First-principles data

Crystal, Method, d(Al-O) to the leaving ligand in the reactant [angstrom], Total bond order to the leaving ligand (Wiberg-Mayer analysis), Relaxed force constant of the bond that breaks [N/m], net Bader charge on the leaving group in the reactant [e], D_e (frozen fragment geometries) [kJ mol⁻¹]
gas-phase reaction AlCl2(OSiH3) → AlCl2 + OSiH3, PBE0-D3(BJ), 1.659, 0.78, 460, -0.84, 540